[r2SCAN meta-GGA] La2CuAuAl6 (space group P4mm): density of states at the Fermi energy including spin-orbit interaction = 0.25 per eV per atom
[r2SCAN meta-GGA] Pd₆PtAu (space group P4/mmm, no. 123): density of states at the Fermi energy including spin-orbit interaction = 1.43 per eV per atom
[r2SCAN meta-GGA] Na₆HgF₁₂ (space group R3̄, no. 148): density of states at the Fermi energy including spin-orbit interaction = 0.49 per eV per atom
[r2SCAN meta-GGA] MgHfRhIr (space group F-43m): density of states at the Fermi energy including spin-orbit interaction = 0.11 per eV per atom, cohesive energy Ec including the spin-orbit interaction = 5.76 eV per atom
[r²SCAN+rVV10] Ba3Bi2F (space group Cmcm): density of states at the Fermi energy including spin-orbit interaction = 0.26 per eV per atom
[r2SCAN meta-GGA] Y₂Pt₅Si₂ (space group P4/mmm, no. 123): density of states at the Fermi energy including spin-orbit interaction = 0.42 per eV per atom, cohesive energy Ec including the spin-orbit interaction = 5.93 eV per atom
[r2SCAN meta-GGA] SrAg₉Bi₂ (space group R3̄m, no. 166): density of states at the Fermi energy including spin-orbit interaction = 0.42 per eV per atom
[r²SCAN+rVV10] CaPd2Bi3 (space group Pmc21): density of states at the Fermi energy including spin-orbit interaction = 0.37 per eV per atom
[r2SCAN meta-GGA] BaAuAl (space group P4/nmm): density of states at the Fermi energy including spin-orbit interaction = 0.56 per eV per atom
[r2SCAN meta-GGA] AgIn₆Sn₂ (space group C2/m, no. 12): density of states at the Fermi energy including spin-orbit interaction = 0.43 per eV per atom
[r²SCAN+rVV10] Dy2Sb5 (space group P21/m): density of states at the Fermi energy including spin-orbit interaction = 0.23 per eV per atom
[r2SCAN meta-GGA] Sc₂Ni₁₅Ir₂ (space group R3̄m, no. 166): density of states at the Fermi energy including spin-orbit interaction = 1.02 per eV per atom, cohesive energy Ec including the spin-orbit interaction = 4.86 eV per atom
[r2SCAN meta-GGA] MnPd₃Au₆ (space group P1̄, no. 2): density of states at the Fermi energy including spin-orbit interaction = 0.31 per eV per atom
[r2SCAN meta-GGA] Ca₂Pt₄Al₃Ge (space group P4̄m2, no. 115): density of states at the Fermi energy including spin-orbit interaction = 0.52 per eV per atom
[r²SCAN+rVV10] Cs3Y2HfS6 (space group C2/m): density of states at the Fermi energy including spin-orbit interaction = 0.31 per eV per atom
[r2SCAN meta-GGA] Ti₆SiSb₂ (space group P6̄2m, no. 189): density of states at the Fermi energy including spin-orbit interaction = 0.41 per eV per atom
[r2SCAN meta-GGA] Ru2WSi (space group P4/mmm): density of states at the Fermi energy including spin-orbit interaction = 0.51 per eV per atom, cohesive energy Ec including the spin-orbit interaction = 6.47 eV per atom
[r2SCAN meta-GGA] Ir₂ZnGa (space group P4/mmm, no. 123): density of states at the Fermi energy including spin-orbit interaction = 0.24 per eV per atom
[r2SCAN meta-GGA] LaIrPtGa₂ (space group P4/nmm, no. 129): density of states at the Fermi energy including spin-orbit interaction = 0.47 per eV per atom
[r2SCAN meta-GGA] Ba₂MgAu₃In₄ (space group P4̄m2, no. 115): density of states at the Fermi energy including spin-orbit interaction = 0.56 per eV per atom
[r2SCAN meta-GGA] AuGe (space group P63/mmc): density of states at the Fermi energy including spin-orbit interaction = 0.33 per eV per atom
[r2SCAN meta-GGA] IrPt₄Zn₅ (space group P4/mmm, no. 123): density of states at the Fermi energy including spin-orbit interaction = 0.28 per eV per atom, cohesive energy Ec including the spin-orbit interaction = 3.94 eV per atom
[r2SCAN meta-GGA] IrAgZn6 (space group Pmm2): density of states at the Fermi energy including spin-orbit interaction = 0.28 per eV per atom
[r2SCAN meta-GGA] Ba₃YbNb₂O₉ (space group P3̄m1, no. 164): density of states at the Fermi energy including spin-orbit interaction = 0.44 per eV per atom
[r2SCAN meta-GGA] Th₃Al₂C₂ (space group I4/mmm, no. 139): density of states at the Fermi energy including spin-orbit interaction = 0.34 per eV per atom
[r2SCAN meta-GGA] La₅GaSn₂ (space group I4/mcm, no. 140): density of states at the Fermi energy including spin-orbit interaction = 0.79 per eV per atom
[r2SCAN meta-GGA] Y₂Rh₃IrGe₄ (space group P4̄m2, no. 115): density of states at the Fermi energy including spin-orbit interaction = 0.45 per eV per atom
[r2SCAN meta-GGA] Sr2Pd4AuSb3 (space group P-4m2): density of states at the Fermi energy including spin-orbit interaction = 0.43 per eV per atom
[r2SCAN meta-GGA] HfCrFe (space group Imma, no. 74): density of states at the Fermi energy including spin-orbit interaction = 0.66 per eV per atom, cohesive energy Ec including the spin-orbit interaction = 4.74 eV per atom
[r²SCAN+rVV10] BaAu₂GeTe₄ (space group I222, no. 23): density of states at the Fermi energy including spin-orbit interaction = 0.04 per eV per atom
[r2SCAN meta-GGA] LaYIr₄Si₄ (space group P4/mmm, no. 123): density of states at the Fermi energy including spin-orbit interaction = 0.34 per eV per atom, cohesive energy Ec including the spin-orbit interaction = 6.34 eV per atom
[r2SCAN meta-GGA] VCr5Ir6 (space group Immm): density of states at the Fermi energy including spin-orbit interaction = 0.91 per eV per atom, cohesive energy Ec including the spin-orbit interaction = 5.34 eV per atom